Computed values

compound; space group; case; method; remark; result
theta-aluminium oxide; -; aluminum monovacancy, on the Al site with 4 O neighbours at a mean 1.77 Å, net spin 3 μB at charge +2 and 2 μB at charge +1; DD-r²SCAN; "the same atoms are lower as another defect; the spin is unsure; such values missed their lab check"; emission FWHM at 0 K for electron capture in charge state +2 0.85 eV
4H-carborundum; -; germanium on the silicon site paired with a carbon monovacancy, on the hexagonal site of Si and the quasi-cubic site of C, net spin 0 μB at charge 0 and 1 μB at charge -1, in a metastable form at charge -1; DD-r²SCAN; such values missed their lab check; PL FWHM (0 K, hole capture, initial charge -1) 0.39 eV
C-type yttrium(III) oxide; -; yttrium monovacancy, on the Y site with 6 O neighbours at a mean 2.28 Å, net spin 1 μB at charge 0 and 0 μB at charge -1; DD-r²SCAN; "one charge is never the lowest (negative U); such values missed their lab check"; emission FWHM at 0 K for electron capture in charge state 0 0.63 eV
ferroelectric orthorhombic hafnium dioxide; -; interstitial oxygen, net spin 1 μB at charge +1 and 0 μB at charge 0; DD-r²SCAN; "one charge is never the lowest (negative U); such values missed their lab check"; emission FWHM at 0 K for electron capture in charge state +1 0.57 eV
monoclinic ZrO2; P21/c; C on O's site, on the O site with 3 Zr neighbours at a mean 2.09 Å, net spin 1 μB at charge +1 and 0 μB at charge 0, in a metastable form at charge 0; DFT-r2SCAN; "one charge is never the lowest (negative U); the host also self-traps holes; such values missed their lab check"; PL FWHM (0 K, hole capture, initial charge 0) 0.55 eV
diamond (carbon); -; substitutional niobium, net spin 1 μB at charge 0 and 2 μB at charge -1; HISS; such values missed their lab check; "emission FWHM at 0 K for electron capture in charge state 0 0.16 eV; PL FWHM (0 K, hole capture, initial charge -1) 0.15 eV"